Simulation summary

We ran PBEsol+SOC on GdAgOSe (space group P4/nmm) (on the lattice of LaAgOSe) and found that its net moment is 1.74 μB per atom.
We ran HSE06 hybrid DFT on monoclinic GdY3Ti4O12 (space group Pm) (remark: not the ground state) and found that its net moment is 0.55 μB per atom.
When triclinic MnC18N5H16O4 (space group P-1) (+4.5% strain along the [001] axis, no transverse cell relaxation) is calculated with LDA+U, the net moment is 0.09 μB per atom.
When hexagonal CrCoGe (space group P63/mmc) is calculated with PBEsol+SOC, the net moment is 0.75 μB per atom.
We ran HSE06 hybrid DFT on orthorhombic Mo2RhCo5 (space group Amm2) and found that its net moment is 0.93 μB per atom.
We ran DFT (PBEsol) on tetragonal Fe4Pd3Ni (space group I4/mmm) (ε_biax = -0.8% in the (001) plane) and found that its net moment is 1.61 μB per atom.
We ran DFT (PBEsol) on orthorhombic Ba4NiAgO8 (space group Cmmm) (uniaxial strain ε = +1% along [100]) and found that its net moment is 0.05 μB per atom.
We ran r2SCAN meta-GGA on tetragonal BaSrCaFeS6 (space group P42/mmc) and found that its net moment is 0.37 μB per atom.
When trigonal Zr2VS4Se2 (space group P3m1) is calculated with DFT-LDA, the net moment is 0.09 μB per atom.
When orthorhombic Gd3NbO7 (space group C2221) ([010], [100] shear strain component = +4.5%) is calculated with TM, the net moment is 1.91 μB per atom.
We ran BLYP on orthorhombic MnFePtNi (space group Pmmm) (P = 4.5 GPa) and found that its net moment is 0.00 μB per atom.
We ran rev-vdW-DF2 on hcp Ni ([0001], [1-100] shear strain component = +0.75%) and found that its net moment is 0.61 μB per atom. As measured, unstrained Ni (fcc, Fm-3m) has a saturation moment per atom of 0.62 μB.
We ran DFT (PBEsol) on Hf2Ir2Co2InPb (space group P-4m2) and found that its net moment is 0.35 μB per atom.
We ran SCAN+rVV10 on trigonal HfTiFe4 (space group P-3m1) (remark: doubtful) and found that its net moment is 1.20 μB per atom.
When orthorhombic FeRuPtAu5 (space group Pmm2) is calculated with SOGGA, the net moment is 0.53 μB per atom.
We ran BEEF-vdW on orthorhombic Sr2Fe3O5 (space group Immm) and found that its net moment is 1.07 μB per atom.